Formula & Space group & Functional & Result \\
\hline
GaRhK2H6 & Fm-3m, no. 225 & r2SCAN meta-GGA & average electron effective mass 0.30 mₑ \\
ScRh3Ir2 & R-3m & r2SCAN meta-GGA & average 700–1350 nm optical absorption per particle volume for a small spherical nanoparticle in water 2.3 μm² per μm³; average 400–700 nm optical absorption per particle volume for a small spherical nanoparticle in water 12.3 μm² per μm³ \\
ZnSiP2S8 & P-42m, no. 111 & HSE06 hybrid DFT & calculated smallest valence-to-conduction band separation at the same k-point 2.51 eV \\
Zr2N2Se & P63/mmc & r2SCAN meta-GGA & m_pol* (large hole polaron) 0.526 mₑ; dimensionless Fröhlich parameter α (electrons) 0.65; Eb of the large electron polaron 39.6 meV; dimensionless Fröhlich parameter α (holes) 0.67; Fröhlich polaron binding energy for holes 41.5 meV; average LO phonon energy 61 meV \\